At the r2SCAN+rVV10 level, Au$_3$BiS$_3$ (R3c, No. 161) shows a volume per atom of 22.4 A^3/atom.